Calculations on orthorhombic HfSc (Pmma, #51) with DFT (r2SCAN) yield a compression modulus of 79 GPa.